First-principles data

Formula	Case	Functional	Remark	Result
Al(Me-amd)(C2H5)2 adsorbed on Al/Co-terminated CoAl(110)	Me-amd: N,N'-dimethylacetamidinate	rev-vdW-DF2	-	Al-N bond length within the adsorbate 2.18 Å; longest C-N bond length within the adsorbate 1.48 Å
sigma-3 asymmetric tilt grain boundary (55-7)/(-1-13) with tilt axis [1-10] in fcc Cu	-	DFT (r2SCAN)	-	shortest Cu-Cu distance 2.39 Å
a-InGaZnO₄ (low density, 4.75 g/cc)	Ga atom (bonded to 4 O; 3.70 Å from the defect) at interstitial H (charge -1; as H on metal; nearest metals Ga at 1.7 Å, Zn at 1.8 Å, Ga at 3.1 Å, In at 3.4 Å and In at 3.5 Å)	HSE06 on r2SCAN geometries	such values missed their lab check; a learned potential made the glass; usually not the lowest form at this charge	quadrupole coupling C_Q of ⁷¹Ga -16.9 MHz
amorphous In-Ga-Zn-O (In:Ga:Zn = 3:1:2)	Ga atom (bonded to 4 O; 3.89 Å from the defect) (the lower in coupling of 2 such) at an O vacancy holding two H (charge 0; as two H on metals; the missing O was bonded to 4 In; nearest metals In at 1.9 Å, In at 2.2 Å, In at 2.4 Å, In at 2.4 Å and Ga at 3.4 Å)	DFT (r2SCAN)	such values missed their lab check; a learned potential made the glass	quadrupole coupling C_Q of ⁷¹Ga -12.7 MHz; field-gradient asymmetry η 0.69
amorphous Si3N4 with 4.3 NH2 and 4.3 NH per nm²	reaction N-H* + Ru(EtCp)(NC4H4) → N-Ru(NC4H4)* + EtCpH (Ru(EtCp)(NC4H4) = (ethylcyclopentadienyl)(pyrrolyl)ruthenium), 1.16 nm² cell, gas at 10 Pa	transition-state theory on ωB97M-V//r2SCAN+rVV10	r2SCAN+rVV10 missed its lab check on sticking probabilities; a structure isn't fully relaxed; its edge-sharing tetrahedra may be unusually reactive; one patch of a glass that a learned potential made; the product can fall back, so it assumes a further step that takes 1 s; the slab has a lower form; with estimated vibrations	log10 of the net rate per site in s⁻¹, ignoring competing reactions (150 °C) -29.0; log10 of the net rate per site in s⁻¹, ignoring competing reactions (250 °C) -25.7; log10 of the net rate per site in s⁻¹, ignoring competing reactions (350 °C) -21.3; log10 of the net rate per site in s⁻¹, ignoring competing reactions (450 °C) -18.1
(001)-oriented SrMoO₃/P4mm-BaTiO₃/SrMoO₃ heterostructure with MoO₂-terminated electrodes under short-circuit boundary conditions	film: 17 cation layers, termination: BaO, electrodes: SrMoO₃ (cubic perovskite) strained to the film, model: abrupt single-domain	spin-polarized r2SCAN+rVV10 on geometries relaxed without spin	the same calculation in r2SCAN+rVV10 missed its lab check; carriers spilled into the film in r2SCAN+rVV10, so barriers and fields reflect a pinned band edge, not the interface; includes any change in the interface's bonding	change in the electron barrier on polarization switching (pointing away from the electrode minus toward it) 0.43 eV
clean (110) surface of InP	C atom (bonded to 3 H and C; one of 2 alike) of intact adsorbed acetylacetone (enol), areal coverage of 0.68 per square nanometer	HSE06 ΔSCF on r2SCAN+rVV10 geometries	its lab check passed, but had no case like this	core-level C 1s binding energy (from the vacuum level of the adsorbate-free surface, calibrated to one measured line) 290.49 eV
hydroxylated α-cristobalite SiO₂(101) (single silanols, 4.9 OH/nm²)	surface O atom (bonded to H and Si, and to Hf of the adsorbate; level with the adsorbate-free surface's top heavy atom) beside the adsorbed product of the step O-Hf(NEtMe)3* + MeNH2 → O-Hf(NHMe)(NEtMe)2* + HNEtMe (earlier: Hf(NEtMe)4 binds at O-H and loses NEtMe as HNEtMe), areal coverage of 0.61 per square nanometer	r2SCAN ΔSCF on r2SCAN+rVV10 geometries	its lab check passed, but had no case like this; the product may have lower forms	core-level O 1s binding energy (from the vacuum level of the adsorbate-free surface, calibrated to one measured line) 538.97 eV; core-level O 1s binding-energy shift (relative to the substrate's own line) 1.00 eV; initial-state part of the O 1s shift (relative to the substrate's own line) 0.87 eV; final-state (screening) part of the O 1s shift (relative to the substrate's own line) 0.13 eV
amorphous TiO₂ with 4.1 OH/nm²	reaction O-[C5H13O2Si]* + HfCl4 → O-HfCl3* + [C5H13O2Si]Cl* at a full inhibitor layer of trimethoxy(propyl)silane (bound by Si(nPr)(OMe)3 + H* → SiC5H13O2* + CH4O; 2.0 per nm²), less one molecule per cell,, cell footprint 1.46 nm², gas pressure set to 10 Pa	transition-state theory on ωB97M-V//r2SCAN+rVV10	not checked against measurements; one patch of a glass that a learned potential made; with estimated vibrations	log10 of the rate constant of the reaction from the adsorbed state in s⁻¹ (250 °C) -2.2
the reaction SiBr3* → SiBr2* + Br* on Si-terminated tetragonal MoSi2(112)	-	optB88-vdW//rev-vdW-DF2	not checked against measurements	reaction energy (each species adsorbed separately) -0.36 eV
NH₃ on EtCp-precovered Ru(0001) (1.3 EtCp/nm²)	in-plane cell area 1.59 nm²	rev-vdW-DF2	-	net Bader charge on the adsorbate 0.11 e; work function change on adsorption -0.34 eV; highest harmonic wavenumber of the adsorbate 3424 cm-1
amorphous In-Ga-Zn-O (In:Ga:Zn = 1:3:2)	Ga atom (bonded to 4 O; 3.35 Å from the defect) at an O vacancy (charge +2; the missing O was bonded to 1 Ga and 2 Zn; nearest metals Zn at 2.4 Å, Zn at 2.6 Å, Ga at 2.8 Å, Ga at 3.4 Å and Ga at 3.4 Å)	HSE06 on r2SCAN geometries	such values missed their lab check; a learned potential made the glass	quadrupole coupling C_Q of ⁷¹Ga 10.2 MHz